crystal; space group; method; remark; mixing enthalpy with respect to Fm3̄m PbSe and Fm3̄m SnSe [meV/atom]
tetragonal tin lead selenide (SnPbSe₂); P4/mmm; MACE-MPA-0 (machine-learned potential); doubtful: the cell and its end members may not have kept one structure; 5.680